At the r2SCAN level, an O atom (bonded to 2 In and 2 Ga; 2.60 Å from the defect) at an O vacancy (charge 0; the missing O was bonded to 3 In and 1 Ga; nearest metals In at 1.7 Å, Ga at 2.1 Å, In at 2.3 Å, In at 2.4 Å and Ga at 3.0 Å) in non-crystalline In-Ga oxide of metal composition In:Ga = 1:2 (remark: not checked against measurements; a learned potential made the glass; with the core hole its sign may differ) shows a ΔEB(O 1s, initial state) with respect to the pristine-film O average of -0.02 eV and an initial-state chemical shift of the O 1s XPS binding energy from the same atom's defect-free value of 0.28 eV.